Computed values

rev-vdW-DF2 gives the reaction Ir(C2H4)2(Cp)* → Ir(C2H4)2* + (Cp)* on Ir(211) precovered with 7.7 CO per nm² (1.82 nm² cell) (remark: this method missed its lab check on clean surfaces' barriers; the barrier may be too high, as the path starts above the reactants' lowest state; DFT didn't follow the whole path) a barrier height from the adsorbed reactant to the transition state of 2.34 eV and a saddle-point energy with respect to the gaseous reactant of 0.62 eV.

r2SCAN+rVV10//rev-vdW-DF2 gives the reaction Rh(EtCp)(cod)* → Rh(EtCp)* + cod* on Rh(211) precovered with 7.9 NH per nm² (1.78 nm² cell, cod: 1,5-cyclooctadiene) (remark: the same calculation in rev-vdW-DF2 missed its lab check on clean surfaces' barriers; the energy of spin polarization is rev-vdW-DF2's; DFT didn't follow the whole path; the slab's lower magnetic state isn't used) a barrier height from the adsorbed reactant to the transition state of 1.84 eV and a saddle-point energy with respect to the gaseous reactant of 0.58 eV.

r2SCAN+rVV10//rev-vdW-DF2 gives the reaction Ru(chd)(CO)3* → Ru(CO)3* + chd* on Ru(0001) precovered with 3.8 CO per nm² (1.59 nm² cell, chd: 1,3-cyclohexadiene) (remark: the same calculation in rev-vdW-DF2 missed its lab check on clean surfaces' barriers; only an estimate, as no saddle converged) a barrier height from the adsorbed reactant to the transition state of 1.65 eV and a saddle-point energy with respect to the gaseous reactant of -2.78 eV.